formula, space group, case, method, remark, result
ordered Hf₀.₅Zr₀.₅O₂, "Pc, monoclinic", "complex of a Mg dopant on a Hf site and a Si dopant on a Hf site, polar orthorhombic phase, Hf and Zr in alternate (001) planes, charge -1, spin 1/2, about C1 symmetry, nucleus: Hf with 7 O at 2.04 to 2.20 Å, 2.04 Å from the atom with the most spin", PBEsol on HSE06 geometries, this charge is never the stable one; the isotropic part lacks core polarization, isotropic hyperfine coupling constant of ¹⁷⁷Hf -21.2 MHz; ¹⁷⁷Hf dipolar HFC A_dip (A∥ = A_iso + 2A_dip) 0.32 MHz
substitutional zirconium on an molybdenum site in a-MoN, -, avg. over sites, DFT-r2SCAN, a learned potential made the glass, "Bader charge of Zr 1.95 e; Bader atomic volume of Zr 11.3 Å³; magnetic moment of the zirconium atom, m(Zr) 0 Bohr magnetons; shortest Zr–X distance (X = any atom) 2.12 angstrom"
tetragonal HfSiO₄, "I4₁/amd, tetragonal", "complex of a B dopant on a Si site and a Si-on-Hf antisite, charge -2, spin 1/2, about Cs symmetry, nucleus: B with 4 O at 1.46 to 1.54 Å, part of the defect, 2.41 Å from the atom with the most spin", DFT-HSE06, in a test radical the isotropic part was over 25% off the all-electron value, A(¹¹B) principal value (smallest in magnitude) 0.70 MHz; boron-11 HFC principal value (second largest in magnitude) -0.81 MHz; principal ¹¹B hyperfine coupling constant with the largest absolute value -1.46 MHz; core-polarization correction to the ¹¹B Fermi-contact hyperfine coupling 0.28 MHz
reaction Si3H8* → SiH3SiH2* + SiH3* on Co/Si-terminated CoSi(100) precovered with 3.2 Me-amd per nm², -, "1.56 nm² cell, Me-amd: N,N'-dimethylacetamidinate", harmonic transition-state theory on optB88-vdW//rev-vdW-DF2, "the same calculation in rev-vdW-DF2 missed its lab check on clean surfaces' barriers; the layer has a lower arrangement that the search missed; the barrier may be far too high, as the path may not begin at the reactant's lowest pose; the barrier may be too low, as DFT didn't follow the whole path", "log10(k_rev/s⁻¹) at 300 °C, per site at unit coverages -10.2; log10 of the probability of reaction per impinging gas molecule at 300 °C, provided the layer does not block it -19.8"
monoclinic ZrO₂, -, "complex of a C dopant on an O site and a Ti dopant on a Zr site, minimum-energy configuration at every charge state", DFT-r2SCAN, not checked against measurements, "V_rel (q = -2, E_F = VBM) 4.4 Å³; relaxation volume of the defect with charge -2, electron chemical potential at the CBM 4.2 Å³; linear strain dependence of the formation energy under in-plane biaxial tension on (001), defect charge -2, Fermi level pinned at the valence band edge -57 meV/%; strain derivative of the defect formation energy under uniaxial tension along [100], charge state -2, Fermi level at the VBM -97 meV/%"
hydroxylated bixbyite Y₂O₃(111) with 3.1 bridging OH/nm², -, "reaction O-H* + InMe3 → O-InMe2* + CH4 (first ligand exchange), surface cell area 1.94 nm²", r2SCAN+rVV10, -, "zero-point vibrational energy (ZPVE) correction to the barrier height, measured from the adsorbed state -0.13 eV; zero-point vibrational energy (ZPVE) correction to the TS energy, relative to the separated reactants -0.11 eV; ZPE(adsorbed state before reaction) − ZPE(separated reactants) 0.01 eV; zero-point vibrational energy (ZPVE) correction to the reaction energy between separated reactants and separated products -0.03 eV"
gaseous CoMe, -, name: methylcobalt, binary-encounter-Bethe (BEB) theory on G0W0 levels//ωB97X-D3(BJ), not checked against measurements, maximum total electron-impact ionization cross section 8.08 Å²; E(σ_max) for electron-impact ionization 86 eV
the gas-phase oxidative addition Pt(CH2CHCH2)2 + CH4 → PtH(CH2CHCH2)2(CH3), -, -, ωB97M-V//ωB97X-D3(BJ), "this method missed its lab check on transition metals' reaction enthalpies; a species has a lower, rearranged form", enthalpy of reaction at 298 K 116.6 kJ/mol; free enthalpy of reaction Δ_rG at 100 °C and 1 bar 166.9 kJ/mol; free enthalpy of reaction Δ_rG at 200 °C and 1 bar 180.5 kJ/mol; free enthalpy of reaction Δ_rG at 300 °C and 1 bar 193.9 kJ/mol; free enthalpy of reaction Δ_rG at 400 °C and 1 bar 207.2 kJ/mol